{"compound": "Lu3GaO6", "space_group": "Cmc2_1, No. 36", "method": "DD-RSH-CAM with spin-orbit coupling", "calculated energy gap [eV]": 6.49}
{"compound": "BaMg4SiAs2", "space_group": "P4/mmm", "method": "HSE06", "calculated energy gap [eV]": 0.84}
{"compound": "MnIrTe", "space_group": "F-43m, No. 216", "method": "r2SCAN", "largest local moment [Bohr magnetons]": 3.97, "magnetization [T]": 0.81, "absolute value of the spin polarization at E_F [%]": 81, "min(E_non-FM) − E_FM [meV per magnetic atom]": 20}
{"compound": "ThMnCuGe2", "space_group": "P4_2/mmc, No. 131", "method": "PBE", "magnetic moment per atom [Bohr magnetons per atom]": 0.62}